{"formula": "Ge on Sn's site in free-standing monolayer SnO", "xc": "HSE06", "remark": "such sites, shapes and spins missed their lab check", "net spin magnetic moment (q = -2) [μB]": 0.0, "dNN(Ge–O), q = -2 [angstrom]": 1.85, "net Bader charge of Ge in the -2 charge state [e]": 1.30}
{"formula": "O interstitial near where Al2O3 meets the (0001) face of GaN", "case": "3.1 Å into the amorphous Al2O3 from interface 1, the Ga face, (0001), of GaN against Al2O3, bonded to 2 Al + 1 O at charge 0, bonded to 3 Al at charge -2", "xc": "HSE06", "remark": "one site in one model", "net spin polarization N↑ − N↓ in charge state -2 [μB]": 0.00, "nearest-neighbour distance of the O atom (O–Al), q = -2 [angstrom]": 1.719, "intrinsic atomic orbital (IAO) partial charge of O in charge state -2 [e]": -0.91}
{"formula": "a Si vacancy near the interface of SiO2 on Si(001) under 1.5% biaxial tension", "case": "2.1 Å into the Si from interface 1, at a site bonded to 4 Si", "xc": "HSE06", "remark": "one site in one model", "net spin polarization N↑ − N↓ in charge state -1 [μB]": 1, "closest Si–Si distance across the vacancy at charge -1 [angstrom]": 2.50, "peak single-atom spin from Hirshfeld population analysis, on Si, in the -1 charge state [μB]": 0.57}
{"formula": "a Ge dangling bond (backed by two Ge and one O) with P in place of the Ge near the interface of HfO2 on Ge(001)", "case": "0.3 Å into the Ge from interface 2, the lower (001) face of Ge against HfO2", "xc": "HSE06", "remark": "one site in one model", "net spin polarization N↑ − N↓ in charge state 0 [μB]": 0.00, "nearest-neighbour distance of the P atom (P–O), q = 0 [angstrom]": 1.688, "intrinsic atomic orbital (IAO) partial charge of P in charge state 0 [e]": 0.45}
{"formula": "V_O–2H complex near the interface of a-SiO2 on a-InGaZnO4", "case": "at a depth of 5.6 Å in amorphous SiO2 from interface 1", "xc": "HSE06", "remark": "one site in one model; the passivant doesn't stay bonded at the defect", "net spin polarization N↑ − N↓ in charge state +4 [μB]": 0.00}
{"formula": "nitrogen on the oxygen site with added fluorine near the interface of a-Al2O3 on a-InGaZnO4", "case": "at a depth of 0.2 Å in amorphous InGaZnO4 from interface 1", "xc": "HSE06", "remark": "one site in one model", "net spin polarization N↑ − N↓ in charge state +1 [μB]": 1, "peak single-atom spin from Hirshfeld population analysis, on N, in the +1 charge state [μB]": 0.66}
{"formula": "V_O + N near the interface of a-HfO2 on a-InGaZn4O7", "case": "at a depth of 1.8 Å in amorphous InGaZn4O7 from interface 1", "xc": "HSE06", "remark": "one site in one model; its depth differs with its charge", "net spin polarization N↑ − N↓ in charge state +1 [μB]": 0.00, "nearest-neighbour distance of the N atom (N–O), q = +1 [angstrom]": 1.487, "intrinsic atomic orbital (IAO) partial charge of N in charge state +1 [e]": -0.74}
{"formula": "isolated Ti adatom on an unsupported InSe monolayer", "xc": "HSE06", "remark": "the spin is unsure; such sites, shapes and spins missed their lab check", "net spin magnetic moment (q = 0) [μB]": 2}
{"formula": "O vacancy near the interface of HfO2/SiO2 on Si(110)", "case": "1.6 Å into the amorphous SiO2 from interface 2, the first interface of SiO2 with HfO2, at a site bonded to 2 Si", "xc": "HSE06", "remark": "one site in one model", "net spin polarization N↑ − N↓ in charge state 0 [μB]": 0.00, "closest Si–Si distance across the vacancy at charge 0 [angstrom]": 2.36}
{"formula": "dangling bond of Si3≡C• type near the SiO2 interface with both polar faces of 4H-SiC (model 2)", "case": "4H-SiC(000-1) C-face/SiO2, interface no. 2, 0.9 Å on the semiconductor side", "xc": "HSE06", "remark": "one site in one model", "net spin polarization N↑ − N↓ in charge state +1 [μB]": 0.00, "nearest-neighbour distance of the C atom (C–Si), q = +1 [angstrom]": 1.858, "intrinsic atomic orbital (IAO) partial charge of C in charge state +1 [e]": -0.57}
{"formula": "N dangling bond (backed by two Si and one Ga) near the interface of Si3N4 on the polar faces of GaN", "case": "Ga-face (0001) GaN/a-Si3N4 interface 1, 1.1 Å into the Si3N4", "xc": "HSE06", "remark": "one site in one model", "net spin polarization N↑ − N↓ in charge state -1 [μB]": 0.00, "nearest-neighbour distance of the N atom (N–Si), q = -1 [angstrom]": 1.729, "intrinsic atomic orbital (IAO) partial charge of N in charge state -1 [e]": -1.08}
{"formula": "V_O + N near the interface of a-HfO2 on a-InGa3Zn2O8", "case": "at a depth of 2.5 Å in amorphous InGa3Zn2O8 from interface 1", "xc": "HSE06", "remark": "one site in one model", "net spin polarization N↑ − N↓ in charge state 0 [μB]": 1, "nearest-neighbour distance of the N atom (N–Ga), q = 0 [angstrom]": 1.872, "intrinsic atomic orbital (IAO) partial charge of N in charge state 0 [e]": -0.81, "peak single-atom spin from Hirshfeld population analysis, on N, in the 0 charge state [μB]": 0.77}